Within rev-vdW-DF2 on r2SCAN+rVV10 geometries, single Zr atom on freestanding 1H-MoTe2 monolayer with an Te divacancy formed by removing the top and bottom Te atoms of one column (remark: not checked against measurements; a trap on the path costs more to leave; leaving the opening costs more) is found to have a barrier to pass through the sheet from where it lands of 0.91 eV.